ordered HfNI0.5Br0.5, atomically thin sheet, parallel-stacked bilayer, I on top of Br by r²SCAN+rVV10 -> calculated smallest direct gap 2.202 eV
ordered Mo0.5W0.5S0.5Se1.5 (P3m1, No. 156), 2/2 superlattice by RPBE -> hole mass (harmonic mean over directions) 0.865 m_e
NaAsSe2 (Cm) by PBEsol -> electron effective mass 0.13 m_e
Se2 Sn1 Zn1, atomically thin sheet, bilayer, 0° twist, Se at the hollow site by PBE+D3 (remark: doubtful) -> electron affinity 5.62 eV
ordered MgS0.5Se0.5 (Pmc2_1, No. 26) by PBE -> density 2.659 g/cm³, mean distance to the nearest neighbour 2.498 Å, lattice constant a 4.154 Å, lattice constant b 7.195 Å, lattice constant c 6.671 Å, mean distance from Mg to its 4 nearest neighbours 2.531 Å
ordered CsVI1.5Br1.5 (P-6m2, No. 187), 1/1 superlattice by RPBE -> largest spin moment on one atom 2.950 μB
zinc-blende aluminium arsenide by PBEsol -> formation energy -0.44 eV/atom [measured: formation enthalpy -116.3 kJ/mol (zincblende, 300 K)]
ordered W0.5Mo0.5SeS (P-6m2, No. 187), 2/2 superlattice by GFN1-xTB (tight binding) -> electron effective mass 0.59 m_e
lead dichloride (PbCl2), atomically thin sheet, 180°-twisted bilayer, Cl-on-Cl stacking by r2SCAN -> ionization potential 7.65 eV
Co1 Ir1 (P-3m1, No. 164), 3/3 superlattice by PBE -> density 16.01 g/cm³, mean distance to the nearest neighbour 2.553 Å, lattice constant a 2.674 Å, lattice constant c 12.62 Å, mean distance from Ir to its 12 nearest neighbours 2.687 Å, mean distance from Co to its 12 nearest neighbours 2.597 Å
ZrCrCN (P3m1) by PBEsol -> formation energy -0.42 eV/atom
Zn4S2TeSe (P-4m2), 3 + 3 superlattice by Stillinger-Weber (force field) -> volume 23.0 Å³/atom
molybdenum(IV) telluride (MoTe2), atomically thin sheet, bilayer, 0° twist, Te at the hollow site by HSE06 (remark: doubtful) -> electron affinity 3.63 eV
Cu1 Mg2 O4 Zn1 (P-6m2, No. 187), 1/1 superlattice by r2SCAN -> magnetic moment 0.12 μB/atom
cobalt ditelluride (CoTe2), atomically thin sheet, bilayer, parallel stacking, Te over Te by r2SCAN -> calculated band gap 0.00 eV
gallium monosulfide (GaS), atomically thin sheet, 180°-twisted bilayer, S-on-Ga stacking by PBE+D4 -> ionization potential 5.98 eV